Simulation summary

RPBE gives As substitution for Si at the Si-terminated CoSi₂(111) ∥ N-terminated wurtzite AlN(0001̄) CSL interface (areal solute density 1/1.10 nm⁻², commensurate 9:13 surface cells, θ = 13.9°, ε(AlN) = 0.7%, 0.7%) (remark: not checked against measurements; an idealized interface, with no sites tried inside the AlN) a segregation energy from a substitutional site in bulk CoSi2 (negative if bound) (most stable site) of -0.50 eV.

r2SCAN+rVV10 gives C substituting for Si at the coincidence interface of Si-terminated CoSi2(111) with two sheets of graphene (substituting on the most compressed Si site, one solute atom per 1.10 nm², matched at 3:7 surface cells, rotated by 10.9°, graphene strained by 0.1% and 0.1%) (remark: not checked against measurements; an idealized interface, with no sites tried inside the graphene) a segregation energy from a substitutional site in bulk CoSi2 (negative if bound) of -0.62 eV.

DFT (r2SCAN) gives S substituting for Co at the coincidence interface of Si-terminated CoSi2(111) with Ti(0001) (substituting for Co 1.6 Å from the interface plane, one solute atom per 0.86 nm², matched at 7:12 surface cells, rotated by 10.9°, Ti strained by -2.2% and -2.2%) (remark: not checked against measurements; an idealized interface, with no sites tried inside the Ti; the partner has distorted; a lower, rearranged form isn't counted; may depend strongly on the coverage; the host has moments that may be an artifact; the interface was relaxed in a higher electronic state) a segregation energy from a substitutional site in bulk CoSi2 (negative if bound) of 0.06 eV.

DFT (r2SCAN) gives substitutional Mn on the Co sublattice at the Σ5 (310)/[001] STGB in fluorite CoSi₂ (replacing the most tightly squeezed cobalt atom, one solute atom for every 0.89 nm²) (remark: not checked against measurements) a segregation energy from a substitutional site in bulk CoSi2 (negative if bound) of 0.02 eV.